According to GW (G0W0 from r2SCAN), ZrSnO3 [R-3] (start: r²SCAN) has a calculated bandgap of 3.5 eV.

At the the study of a defect (r2SCAN+rVV10, against HSE06's band edges) level, Zn in an interstitial position in Hg2CdTe3 [No. 9] shows a defect formation energy E_f (EF at midgap, most favorable chemical potentials) of 0.96 eV and a formation energy of the interstitial with the Fermi level at midgap, referenced to the pure element of 0.21 eV.

At the r²SCAN level, Mn2Fe3Al4 [No. 164] shows a magnetization M of 1.5 μB per atom.

According to r²SCAN, MgSb4O8 [No. 2] has a bulk modulus B of 78 GPa.

At the r2SCAN, against HSE06's band edges level, Cu at the Ga position in CaFe2O4-type monocalcium gallate shows a donor ionization energy ΔED from the conduction band edge of 4.10 eV, an acceptor ionization energy of 2.48 eV and a depth of the defect's deepest level from the nearer band edge of 2.48 eV.

At the r2SCAN+rVV10 level, YAl3Ge3 [R-3] shows a calculated bandgap of 0.0 eV.

According to r²SCAN, NaPt3B [P6/mmm] has a formation enthalpy of -0.5 eV/atom.

According to r2SCAN+U+rVV10, Na3CuF6 [No. 148] has a bulk modulus B of 52 GPa.

At the r²SCAN level, ZrSnO4 [No. 13] shows a shallow-donor binding energy in the hydrogenic effective-mass approximation of 58.2 meV, an aB* of a hydrogen-like donor of 6.7 Å and a static relative permittivity εr screening a point charge of 18.1.

At the r²SCAN level, Mn2Fe3Ge [P63/mmc] shows a ρ_calc of 7.32 g/cm^3, an E_compound − E_competing phases of 77 meV per atom, a crystal binding energy relative to isolated atoms of 4.08 eV/atom and a total density of states (TDOS) at EF of 0.51 per eV per atom.

According to HSE06 with spin-orbit coupling where it matters, at 300 K, Cu2ZnSnTeSe3 [No. 1] (carriers: holes) has a hole density-of-states effective mass (HSE06) of 0.49 m₀.

According to r²SCAN, HP-bismuth sesquioxide has a clamped-ion permittivity ε∞ computed with the r2SCAN functional of 6.38.

Measurements on Mg2SiO4 (forsterite, Pnma) find a band gap of 8.7 eV (300 K, normal-incidence specular reflectance). According to HSE, dimagnesium silicate [No. 36] has a calculated bandgap of 6.8 eV.

According to GGA-PBEsol, TaV3C [No. 62] has a bulk modulus B of 251 GPa.

According to r²SCAN, the (301) surface of TbRu4P12 [Im-3] has an E_surf of 1.6 J/m2.

At the r²SCAN level, Pt6InSn [No. 225] shows a bulk modulus B of 221 GPa.

According to r²SCAN, MgGa2SnN4 [No. 82] has a bulk modulus B of 164 GPa.

At the r2SCAN+rVV10 level, Ca35NbN12Te18 [No. 1] shows a formation enthalpy of -1.5 eV/atom.

According to r²SCAN, HfNiAu(112) surface [No. 62] (no spin) has an E_surf of 1.8 J/m2.

At the r2SCAN+rVV10 level, Tb4Se5 [No. 87] shows a bulk modulus B of 70 GPa.

According to r2SCAN+rVV10, the (001) surface of CrP2O7 [P21] has an E_surf of 0.9 J/m2.

According to r²SCAN, strontium orthoborate [No. 58] has a magnetization M of 0.0 μB per atom.

According to r²SCAN, Ta3W4 [No. 139] has a cell volume per atom of 17 A^3/atom.

At the r2SCAN+rVV10 level, Sb2F7 [P21/m] shows a magnetization M of 0.0 μB per atom.

According to r²SCAN, Pr3Al4Si6(10-15) surface [No. 164] has a work function of 4.1 eV.

At the r2SCAN+rVV10 level, Cs2LiScCl6 [No. 225] shows a ρ_calc of 3.34 g/cm^3, an E_compound − E_competing phases of -21 meV per atom and a crystal binding energy relative to isolated atoms of 3.99 eV/atom.

According to r2SCAN+rVV10, MnGe2Se4 [No. 2] has a shear modulus of 18 GPa and a Young's modulus of elasticity of 45 GPa.

At the r²SCAN level, the (100) surface of Tl24MgHg7Br40 [I-4m2] (remark: perhaps lowered by a distortion) shows an E_surf of 0.1 J/m2.

According to the study of adsorption in HSE06 (starting from r2SCAN's structures), the (110) surface of TiTa4Nb4 [I4/mmm] has a hydrogen adsorption energy calculated with the HSE06 hybrid functional of -1.093 eV.

According to r²SCAN, Ba8HfSn7O24 [No. 139] has a shear modulus of 103 GPa and a Young's modulus of elasticity of 254 GPa.

According to GGA-PBEsol, Ti4AlGe7 [No. 119] has a bulk modulus B of 122 GPa.

At the r2SCAN+rVV10 level, Bi8RuSb3S16Br4 [C2/m] shows a cell volume per atom of 24 A^3/atom.